Calculated properties

| Crystal | Space group | Functional | Result |
|---|---|---|---|
| monoclinic NaMgSbS3 | No. 11 | r2SCAN+rVV10 | calculated band gap 1.60 eV |
| orthorhombic La2Rh2Al | No. 71 | r2SCAN | main component Vzz of the EFG tensor at Al 3.06 ×10²¹ V/m²; (Vxx − Vyy)/Vzz at the Al site 0.50; unsigned quadrupole coupling constant (QCC) of Al 10.8 MHz; position of the highest-frequency peak in the aluminum NQR spectrum 3.11 MHz |